Simulation summary

With GGA-PBE, we obtain for Ti2Si3C5 (No. 156) (ε_[0001] = +0.5%, uniaxial) (remark: doubtful) a conduction-band effective mass of 0.95 m_e.

With SevenNet-0 (machine-learned potential), we obtain for Pb2ZrSnO6 (No. 99) a formation energy per atom of -1.9 eV per atom.